Computed values

At the CCSD(T)//ωB97X-D3(BJ) level, the gas-phase electron-impact dissociative ionization e + RhCl(OH) → RhCl⁺ + OH + 2e (remark: not checked against measurements) shows a minimum energy thermochemically required for the reaction at 0 K of 12.03 eV.

According to PBE0-D3(BJ)//ωB97X-D3(BJ), the gas-phase dissociative electron attachment e⁻ + SnEt3Cl → SnEt2Cl + C2H5⁻ (remark: not checked against measurements) has a minimum energy thermochemically required for the reaction at 0 K of 3.00 eV.

At the r2SCAN-D4//ωB97X-D3(BJ) level, the gas-phase dissociative ionization e⁻ + ZrCl4(thf) → ZrCl4 + THF⁺ + 2 e⁻ (thf: tetrahydrofuran) (remark: not checked against measurements) shows a minimum energy thermochemically required for the reaction at 0 K of 9.81 eV.

According to B2GP-PLYP-D3(BJ)//ωB97X-D3(BJ), the gas-phase DEA channel CuCl(OH) + e⁻ → CuCl⁻ + OH (remark: not checked against measurements; the double hybrid and the other functionals disagree) has a minimum energy thermochemically required for the reaction at 0 K of 0.50 eV.

At the r2SCAN-D4//ωB97X-D3(BJ) level, the gas-phase dissociative electron attachment e⁻ + tBuCHO → tBu + HCO⁻ (parent molecule: 2,2-dimethylpropanal) (remark: not checked against measurements) shows a minimum energy thermochemically required for the reaction at 0 K of 2.85 eV.

According to ωB97M-V//ωB97X-D3(BJ), the gas-phase ion-pair formation e⁻ + C4F10 → C2F5⁺ + C2F5⁻ + e⁻ (parent molecule: decafluorobutane) (remark: not checked against measurements) has a minimum energy thermochemically required for the reaction at 0 K of 10.97 eV.

According to ωB97M-V//ωB97X-D3(BJ), the reaction SiCl2(NH2)(g) + e⁻ → SiCl(NH2)⁺(g) + Cl⁻(g) + e⁻ (remark: not checked against measurements) has a minimum energy thermochemically required for the reaction at 0 K of 8.01 eV.

At the B2GP-PLYP-D3(BJ)//ωB97X-D3(BJ) level, the gas-phase ion-pair formation e⁻ + PH2(NHtBu) → PH(NHtBu)⁺ + H⁻ + e⁻ (remark: not checked against measurements) shows a minimum energy thermochemically required for the reaction at 0 K of 9.16 eV.

At the PBE0-D3(BJ)//ωB97X-D3(BJ) level, the gas-phase reaction e + RhI(CO)2 → CO⁺ + RhI(CO) + 2e (remark: not checked against measurements; a ground state's spin is unsure) shows a minimum energy thermochemically required for the reaction at 0 K of 15.98 eV.

According to B2GP-PLYP-D3(BJ)//ωB97X-D3(BJ), the gas-phase dissociative ionization e⁻ + In(OMe) → In + OCH3⁺ (rearranged) + 2 e⁻ (remark: not checked against measurements) has a minimum energy thermochemically required for the reaction at 0 K of 10.65 eV.

According to ωB97M-V//ωB97X-D3(BJ), the gas-phase ion-pair formation e⁻ + AlCp → Al⁺ + Cp⁻ + e⁻ (remark: not checked against measurements) has a minimum energy thermochemically required for the reaction at 0 K of 7.98 eV.

At the B2GP-PLYP-D3(BJ)//ωB97X-D3(BJ) level, the gas-phase dissociative electron attachment e⁻ + TiCl4(PMe3) → TiCl4⁻ + PMe3 (remark: not checked against measurements) shows a minimum energy thermochemically required for the reaction at 0 K of -1.68 eV.

At the B2GP-PLYP-D3(BJ)//ωB97X-D3(BJ) level, the gas-phase dissociative ionization e⁻ + SnCpCl3 → SnCpCl2 + Cl⁺ + 2 e⁻ (remark: not checked against measurements) shows a minimum energy thermochemically required for the reaction at 0 K of 16.47 eV.

According to PBE0-D3(BJ)//ωB97X-D3(BJ), the reaction CF2ClBr(g) + e⁻ → CFClBr⁺(g) + F⁻(g) + e⁻ (remark: not checked against measurements) has a minimum energy thermochemically required for the reaction at 0 K of 9.61 eV.

According to r2SCAN-D4//ωB97X-D3(BJ), the gas-phase dissociative ionization e⁻ + C2HF → CF + CH⁺ + 2 e⁻ (parent molecule: fluoroacetylene) has a minimum energy thermochemically required for the reaction at 0 K of 18.53 eV.

At the r2SCAN-D4//ωB97X-D3(BJ) level, the gas-phase ion-pair formation e⁻ + AlCl(OiPr) → Al(OiPr)⁺ + Cl⁻ + e⁻ (remark: not checked against measurements) shows a minimum energy thermochemically required for the reaction at 0 K of 8.02 eV.

At the PBE0-D3(BJ)//ωB97X-D3(BJ) level, the process MgBr(OH)(g) + e⁻ → Mg(OH)(g) + Br⁺(g) + 2e⁻ (remark: not checked against measurements) shows a minimum energy thermochemically required for the reaction at 0 K of 15.83 eV.

At the CCSD(T)//ωB97X-D3(BJ) level, the gas-phase reaction e + In(OH)2 → OH⁺ + In(OH) + 2e (remark: not checked against measurements) shows a minimum energy thermochemically required for the reaction at 0 K of 14.62 eV.

At the PBE0-D3(BJ)//ωB97X-D3(BJ) level, the gas-phase dissociative ionization e⁻ + NiH(dmap) → NiH + dmap⁺ (rearranged) + 2 e⁻ (dmap: 1-dimethylamino-2-propoxo) (remark: not checked against measurements) shows a minimum energy thermochemically required for the reaction at 0 K of 8.51 eV.

According to CCSD(T)//ωB97X-D3(BJ), the gas-phase dissociative ionization e⁻ + BMe(NMe3) → B(NMe3)⁺ + CH3 + 2 e⁻ (remark: not checked against measurements) has a minimum energy thermochemically required for the reaction at 0 K of 8.64 eV.

At the r2SCAN-D4//ωB97X-D3(BJ) level, the gas-phase dissociative electron attachment e⁻ + SnMe(OMe)3 → SnMe(OMe)2 + OCH3⁻ (remark: not checked against measurements) shows a minimum energy thermochemically required for the reaction at 0 K of 1.58 eV.

According to B2GP-PLYP-D3(BJ)//ωB97X-D3(BJ), dissociative attachment (e + ScF → Sc + F⁻, gas phase) (remark: not checked against measurements) has a minimum energy thermochemically required for the reaction at 0 K of 2.77 eV.

According to B2GP-PLYP-D3(BJ)//ωB97X-D3(BJ), the gas-phase dissociative ionization e⁻ + NEt3 → CH3CH2N(CH2)CH2CH3⁺ + CH3 + 2 e⁻ (parent molecule: triethylamine) (remark: this method's mean absolute error is over its lab check's limit) has a minimum energy thermochemically required for the reaction at 0 K of 8.48 eV.

According to ωB97M-V//ωB97X-D3(BJ), the gas-phase dissociative ionization e⁻ + SiCl(OH)2 → SiCl(OH) + OH⁺ + 2 e⁻ (remark: not checked against measurements) has a minimum energy thermochemically required for the reaction at 0 K of 16.23 eV.